Simulation summary

LaNiSi in I4₁md, temperature: 1400, phases: both by DFT (r2SCAN) => AIMD crystal volume at 1400 K 21.39 Å^3/atom